First-principles data

rev-vdW-DF2 gives a free-standing 2D crystal of SnGeSeTe [#26] (1-layer) a calculated E_g of 0.82 eV.